Computed values

Calculations on a slab model of the (110) surface of disilicon dinitride oxide (Si₂N₂O) (approximately 14 Å thick, with P on the outermost N sites) with HSE06@PBE yield an electron affinity χ of 3.50 eV.
With DFT-r2SCAN, we obtain for a (010)-oriented GaAlN₂ surface (Pmc2₁) (film 5.5 angstroms in thickness) an electron affinity χ of 3.40 eV.